First-principles data

| Formula | Symmetry | Theory | Remark | Result |
|---|---|---|---|---|
| KScTe2 | R-3m | HSE | - | calculated bandgap energy 1.57 eV |
| Li₂BeO₂ | I4̄2d, No. 122 | PBE0 | - | calculated bandgap energy 8.25 eV |
| Ni₂Tl₃ | P3̄m1, No. 164 | r²SCAN | - | density 12.43 g/cc; atomisation energy per atom 2.89 eV per atom; density of states at the Fermi energy 0.343 per eV per atom |
| SrTh(BO₃)₂ | Pmn2₁, No. 31 | HSE | - | calculated direct gap Eg^dir 6.76 eV; density 5.92 g/cc; energy relative to competing phases 39 meV/atom |
| CuGeSbTe | R3m, No. 160 | r2SCAN+rVV10 | - | average volume per atom 26.8 Å³/atom |
| ordered Sn₀.₁₂₅Ge₀.₇₅Si₀.₁₂₅ | P4̄2m, No. 111 | r2SCAN+rVV10 | - | calculated bandgap energy 0.10 eV |
| Ni₆GaGe₂Sb(010) | Pmc2₁, No. 26 | PET-MAD, on structures that it relaxed and DFT didn't | on (010), with the saddle 0.04 eV below the gas | dissociative adsorption barrier of gas-phase H₂ (MLIP, on MLIP-relaxed structures) 0.00 eV |
| Ba24MgZr5O36 | P-1 | r2SCAN0 | - | density 6.05 g/cc; energy relative to competing phases 86 meV/atom |
| K₃RaSrBi₃S₈ | R3̄m, No. 166 | r2SCAN+rVV10 | - | net magnetization 0.00 Bohr magnetons per atom |
| Sb₂O₄(SO₄) | P2/c, No. 13 | HSE | - | average volume per atom 13.6 Å³/atom |
| RbPd₂ | Fd3̄m, No. 227 | GGA-PBEsol | - | average volume per atom 20.4 Å³/atom |
| Tl₂Si₂O₇(110) | C2/m, No. 12 | HSE06, as a correction to r2SCAN+rVV10 | - | IP_HSE06 7.87 eV; depth of the HSE06 conduction band edge below the vacuum level at the most stable surface 5.21 eV |